Computed values

crystal	symmetry	system	functional	remark	quadrupole coupling eQVzz/h of ¹⁴N [MHz]	net spin on the atom (in its Voronoi cell) [electrons]
wurtzite gallium mononitride	P6_3mc	tin–hydrogen defect pair (Sn_Ga–H_i), charge +1, spin 1/2, about Cs symmetry, nucleus: N with 1 H at 1.03 Å and 3 Ga at 1.97 Å, 2.54 Å from the atom with the most spin	r²SCAN on HSE06 geometries	this charge is never the stable one	1.70	0.095
wurtzite AlN	P63mc	Sc on Al's site next to interstitial N, charge 0, spin 1/2, about Cs symmetry, nucleus: N with 4 Al at 1.87 to 1.91 Å, 3.01 Å from the atom with the most spin, mean of 2 alike	r²SCAN on HSE06 geometries	-	0.26	0.013